{"compound": "tetragonal Ta2W17Ir", "space_group": "P4/nmm", "method": "r²SCAN", "net moment [μB per atom]": 0.00}